First-principles data

crystal; symmetry; case; method; remark; result
corundum (Al2O3); -; V_O–Zn_Al, charge 0, spin 1/2, about C1 symmetry, nucleus: O with 4 Al at 1.88 to 1.96 Å, 3.04 Å from the atom with the most spin; hybrid DFT (HSE06); -; "¹⁷O Fermi contact term -23.8 MHz; anisotropic part b of the ¹⁷O hyperfine interaction (A∥ = a_iso + 2b) -4.86 MHz; electric quadrupole interaction constant eQV_zz/h of O-17 2.72 MHz; η 0.35; spin density integrated over the atom's Voronoi cell 0.036 electrons; spin-up minus spin-down s occupation in the atom's PAW sphere 0.003 electrons"
monoclinic (P21/c) HfO2 with La on 3.12% of the cation sites and V on 3.12% of the cation sites; -; stress-free, one quasi-random Hf30LaVO64 cell; DFT (PBEsol); not checked against measurements; direction-averaged optical permittivity 5.15
wurtzite GaN; -; N_i–Mn_Ga, charge +1, spin 2, about Cs symmetry, nucleus: Ga with 4 N at 1.94 to 1.97 Å, 3.16 Å from the atom with the most spin, mean of 2 alike; r2SCAN on HSE06 geometries; "a state with opposed spins is lower; not HSE06's ground state; the sign means little, as η is near 1"; ⁶⁹Ga nuclear quadrupole coupling eQV_zz/h 6.90 MHz
reaction Ru(CH3CH(CH2)CH3)F4* → Ru(CH3C(CH2)CH3)F4* + H* on Al/Ru-terminated RuAl(110); -; -; rev-vdW-DF2; -; "length of the breaking C-H bond in the transition state 1.80 angstrom; absolute value of the transition-state imaginary frequency, frozen slab 472 1/cm; transition-state net Bader charge of the adsorbate -2.23 e; ZPE correction to the forward barrier -0.19 eV"
hexagonal NbSi2 (niobium silicide); #180; C40 structure, uniaxial tension along [0001], all other stress components relaxed; DFT (r2SCAN); -; "ε_trans (⊥ load, ⊥ [2-1-10]) at ε_axial = +1% -0.2 %; ε_trans (⊥ load, ⊥ [2-1-10]) at ε_axial = +2.5% -0.5 %; ε_trans (⊥ load, ⊥ [2-1-10]) at ε_axial = +5% -0.9 %; ε_trans (⊥ load, ⊥ [2-1-10]) at ε_axial = +7.5% -1.4 %; ε_trans (⊥ load, ⊥ [2-1-10]) at ε_axial = +10% -1.7 %; ε_trans (⊥ load, ⊥ [2-1-10]) at ε_axial = +12.5% -2.0 %"
amorphous HfO2 sandwiched between Ti3AlC(001) electrodes; -; "Ti atom (bonded to 1 H at 1.96 Å, 1 O at 2.04 Å, 1 C at 2.12 Å and 3 Al at 2.73 to 3.21 Å; bonded to the added H; in the electrode's outer plane) at interstitial H (0.9 Å outside the electrode's outer plane) in a stack"; r2SCAN ΔSCF; "atoms' shifts narrowly missed their lab check; one small model of the interface; the stack's own moments are left out"; "Ti 2p3/2 BE (vs. E_F, calibrated to one measured line) 454.65 eV; Ti 2p CLS vs. the average BE in the defect-free electrode interior 0.43 eV"
a-In-Ga-O (cation ratio In:Ga = 2:1); -; "O atom (bonded to 1 In and 2 Ga; 3.55 Å from the defect) at an O vacancy (charge +2; the missing O was bonded to 2 In and 1 Ga; nearest metals Ga at 2.0 Å, In at 2.3 Å, In at 2.5 Å, Ga at 2.7 Å and In at 3.0 Å)"; HSE06 on r2SCAN geometries; "such values missed their lab check; a learned potential made the glass"; oxygen-17 quadrupolar coupling C_Q 4.56 MHz
rutile GeO2; -; Y_Ge, charge +1, spin 1, about C2v symmetry, nucleus: O with 2 Ge at 1.94 to 1.98 Å and 1 Y at 2.32 Å, with the most spin, mean of 2 alike; hybrid DFT (HSE06); -; "oxygen-17 hyperfine interaction tensor eigenvalue closest to zero 35.0 MHz; ¹⁷O A-tensor eigenvalue of intermediate magnitude 36.5 MHz; largest-magnitude principal value of the ¹⁷O hyperfine tensor -152 MHz; core-polarization contribution to the ¹⁷O isotropic hyperfine coupling constant 53.2 MHz"
β-Ga2O3 (C2/m) with Nb on 1.67% of the Ga sites (6.3×10²⁰ cm⁻³); -; periodic array of neutral dopants, site beside 6 O, at the undoped r2SCAN lattice, site symmetry m, no spin-orbit coupling; TASK on r2SCAN geometries; "not checked against measurements; dopant states pin the Fermi level, so the carrier count is an estimate"; "computed mean energy of the majority-spin Nb d level in the gap above the valence band edge 3.79 eV; computed E_d,min − E_V for the majority-spin Nb d level in the gap 3.78 eV; computed E_top(Nb d, majority spin, in gap) − E_VBM 3.79 eV; occupation of the majority-spin Nb d level in the band gap 100 %; Nb character of the majority spin in-gap Nb d level 81 %"
orthorhombic Si2N2O; #36; argon diffusing interstitially, path: the lowest for long-range travel along one line, charge 0; DFT (r2SCAN); not checked against measurements; "diffusion energy barrier 0.81 eV; activation volume for migration (positive when the barrier increases with pressure) 1.5 Å³; ∂E_m/∂ε_biax in the (001) plane, tensile strain positive -58 meV/%; strain derivative of the migration barrier for uniaxial stress along [100] (tensile strain positive) 3 meV/%"
amorphous In-Zn oxide (In:Zn = 1:3); -; "O atom (bonded to 1 In and 3 Zn; 3.87 Å from the defect) at an O vacancy with one H 2.4 Å away (charge -1; as H on metal; the missing O was bonded to 1 In and 3 Zn; the metals nearest to the vacant site are In at 1.7 Å, Zn at 1.8 Å, Zn at 2.0 Å, Zn at 2.3 Å and In at 3.3 Å)"; DFT (r2SCAN); "not checked against measurements; a learned potential made the glass; it may ionize in a larger cell; metals trap two of the electrons, and in HSE06 such forms are almost never as stable as charge +1; without the cell's charged background, about 0.2 eV higher per unit of positive charge; with the core hole its sign may differ"; "O 1s binding energy shift in the initial-state approximation, relative to the O mean in the pristine film -0.03 eV; O 1s BE shift (initial state only, same atom, defective minus pristine) -0.22 eV"
C interstitial at the coincidence-site interface between NiSi2(111) (Si-terminated) and TiN(111) (N-terminated); -; area per solute 0.88 nm², supercell with 7:12 surface cells, rotation angle 10.9°, in-plane strains in TiN of -2.8% and -2.8%; DFT (r2SCAN); "this method missed its lab check; an idealized interface, with no sites tried inside the TiN; the conductor would break within itself first; the fracture surfaces are metastable"; "solute-induced change in the work of separation per solute atom in the Rice-Wang model, solute on the TiN side after fracture (negative = embrittling) -1.04 eV; areal change in work of separation caused by the solute (negative if embrittling), solute on the TiN fracture surface -0.19 J/m2"